{"formula": "rock-salt InP", "xc": "N12", "DOS within ~0.4 eV of EF [states/eV per atom]": 0.475}
{"formula": "hexagonal Ti5Si3", "case": "Ir_{Si} defect, 1/12 substitution", "xc": "HSE", "DOS within ~0.4 eV of EF [states/eV per atom]": 0.483}